First-principles data

Sc2Pd2Ge3 (space group Cmcm, No. 63), fixed Sc2Ni2Ge3 cell by r2SCAN+rVV10 → electronic DOS in a window of about ±0.4 eV centered on the Fermi energy 0.386 states/eV per atom
Au4Sn2BiSb (space group F222, No. 22) by r2SCAN meta-GGA → electronic DOS in a window of about ±0.4 eV centered on the Fermi energy 0.432 states/eV per atom
NaHg (space group Cmcm, No. 63), at 1 gigapascals by DFT (PBEsol) → electronic DOS in a window of about ±0.4 eV centered on the Fermi energy 0.369 states/eV per atom
C8H24Cl2AgN4O8 (space group P-1) by r2SCAN+rVV10 → electronic DOS in a window of about ±0.4 eV centered on the Fermi energy 0.060 states/eV per atom
Pd3NiAu2 (space group P4/mmm, No. 123), AFM stacking of FM (110) layers by DFT (PBEsol) → electronic DOS in a window of about ±0.4 eV centered on the Fermi energy 1.114 states/eV per atom, maximum local spin moment 0.682 Bohr magnetons, total energy minus that of the run with ferromagnetic starting moments 44.39 meV per Ni atom
In3B3N4Sb2 (space group Amm2) by SG4 → electronic DOS in a window of about ±0.4 eV centered on the Fermi energy 0.171 states/eV per atom
MoCo5Pt6 (space group Immm) by r2SCAN meta-GGA (remark: doubtful) → electronic DOS in a window of about ±0.4 eV centered on the Fermi energy 0.721 states/eV per atom, near-EF spin polarization -41.53 %, maximum local spin moment 2.106 Bohr magnetons
Nb2Pd2GeSi (space group Pmc21, No. 26) by HSE06 hybrid DFT → electronic DOS in a window of about ±0.4 eV centered on the Fermi energy 0.423 states/eV per atom